According to PBEsol, the neutral C_N defect (next to 5 Nb and 1 Ta) in Ta2Nb4CN5 (C2/m, #12) (36-atom cell, from the pure elements) has a defect formation energy of 1.37 eV.
At the r2SCAN level, Mg4HfZrPb2 (P4/mmm, #123) shows a DOS near EF (about ±0.4 eV) of 0.453 states/eV per atom and an enthalpy of mixing ΔH_mix from the P4/mmm end members Mg2HfPb and Mg2ZrPb of -0.335 meV atom⁻¹.